willemite-II Si3N4, +2.4% [001] uniaxial strain
functional: DFT (PBEsol)
remark: doubtful
direction-averaged hole mass m_h (harmonic mean): 1.302 mₑ

TeMoO6 in P4/mbm, at 5 GPa
functional: GLLB-SC
remark: doubtful
direction-averaged hole mass m_h (harmonic mean): 2.047 mₑ

K2CaTiO4 in Pmm2, No. 25
functional: DFT (PBEsol)
remark: doubtful: the gap is so narrow that the bands may be inverted
direction-averaged hole mass m_h (harmonic mean): 1.906 mₑ

Tl2CdSnTe4 in I-42m, No. 121, uniaxial strain ∥ [110]: +1.5%, transverse dimensions constant
functional: DFT-LDA
direction-averaged hole mass m_h (harmonic mean): 0.471 mₑ

RbNaBeF4 in P63, No. 173, in the unit cell of KNaBeF4
functional: r2SCAN meta-GGA
remark: doubtful
direction-averaged hole mass m_h (harmonic mean): 6.054 mₑ

AgNO2 in Imm2, No. 44
functional: rev-vdW-DF2
direction-averaged hole mass m_h (harmonic mean): 1.626 mₑ

Ga4Ge in R-3m, No. 166
functional: r2SCAN meta-GGA
remark: doubtful: the gap is so narrow that the bands may be inverted
direction-averaged hole mass m_h (harmonic mean): 0.278 mₑ

PbFe2ZrO6 in R3, No. 146
functional: DFT (PBE)
remark: doubtful
direction-averaged hole mass m_h (harmonic mean): 1.818 mₑ

BiBr3 in P6322, No. 182, (0001) in-plane biaxial strain of -3%
functional: GLLB-SC
direction-averaged hole mass m_h (harmonic mean): 1.546 mₑ

K3Sb in P63/mmc, at 1 GPa
functional: vdW-DF2
remark: doubtful
direction-averaged hole mass m_h (harmonic mean): 1.122 mₑ

ordered GaTe0.25Se0.5S0.25 in P3m1, No. 156
functional: PBE+D3
direction-averaged hole mass m_h (harmonic mean): 0.558 mₑ

chalcopyrite BeSiN2, -1.6% [001] uniaxial strain
functional: mBJ
direction-averaged hole mass m_h (harmonic mean): 0.814 mₑ

Si2GeO6 in C2, No. 5, uniaxial strain ∥ [010]: +1%, transverse dimensions constant
functional: optB88-vdW
remark: doubtful
direction-averaged hole mass m_h (harmonic mean): 3.572 mₑ

Ge2Y2Te5 in P-3m1
functional: DFT-LDA
direction-averaged hole mass m_h (harmonic mean): 0.394 mₑ

Sb2Se3 in Pnma, No. 62, +1% [010] uniaxial strain
functional: DFT-LDA
direction-averaged hole mass m_h (harmonic mean): 0.375 mₑ

8H-SiC, (0001) in-plane biaxial strain of -0.75%
functional: PBE+D3(BJ)
direction-averaged hole mass m_h (harmonic mean): 0.735 mₑ
lab value: unstrained SiC (alpha, wurtzite, P63mc): hole mass 1 m_e (300 K)